First-principles data

compound, system, theory, remark, result
surface formed by adsorbing 3.5 N per nm² on clean NiSi(010) (Miller indices in the Pnma cell whose shortest axis is b), "reaction N(g) → N(surface), 1.13 nm² cell", RPBE//r²SCAN+rVV10, "not checked against measurements; a rebuilt layer, which a real surface needn't reach; the starting surface has a lower form", "integral reaction energy at this coverage, averaged from zero coverage -5.51 eV"
"Br-substituted rutile GeO₂(110) (initially bare, 1.9 O/nm² replaced, 2 Br per O)", "reaction O(surface) + 2 HBr(g) → 2 Br(surface) + H2O(g), 1.07 nm² cell", RPBE//r²SCAN+rVV10, not checked against measurements; sensitive to the slab's thickness, "integral reaction energy at this coverage, averaged from zero coverage -0.41 eV; mean differential reaction energy over the coverage step from 0.9 per nm² to this coverage -0.37 eV"